Computed values

Pa3P4 in No. 220 by hybrid DFT (HSE06) -> D(E) averaged from about 0.4 eV below to about 0.4 eV above E_F 0.822 states/eV per atom
SrAu2ZnSn in No. 119 by r2SCAN+SOC -> D(E) averaged from about 0.4 eV below to about 0.4 eV above E_F 0.425 states/eV per atom
Sc3Rh2Ag in P4/mmm, neutral Ag vacancy, 24-atom cell by DFT (r2SCAN) -> D(E) averaged from about 0.4 eV below to about 0.4 eV above E_F 0.621 states/eV per atom
Pd7B3 in P63mc, P substituting for B, 1 in 12 by hybrid DFT (HSE06) -> D(E) averaged from about 0.4 eV below to about 0.4 eV above E_F 0.257 states/eV per atom
In2GaSbP2 in No. 12 by DFT (r2SCAN) -> D(E) averaged from about 0.4 eV below to about 0.4 eV above E_F 0.380 states/eV per atom, excess enthalpy over a mechanical mixture of C2/m In2GaSb3 and C2/m In2GaP3 15.69 meV atom⁻¹
MnV2O4 in I41/amd, Cr substituting for Mn, 1 in 4 by WC (remark: not the ground state) -> D(E) averaged from about 0.4 eV below to about 0.4 eV above E_F 0.638 states/eV per atom, spin polarisation in the vicinity of the Fermi level 82.96 %, net magnetic moment of the simulation cell (spin only) 34.52 μB, maximum atom-resolved spin moment 4.449 μB
Sn3Ge7C2 in No. 8 by hybrid DFT (HSE06) -> D(E) averaged from about 0.4 eV below to about 0.4 eV above E_F 0.108 states/eV per atom
Ba3CuIn in C2/m, neutral Cu vacancy, 30-atom cell by DFT (r2SCAN) -> D(E) averaged from about 0.4 eV below to about 0.4 eV above E_F 1.000 states/eV per atom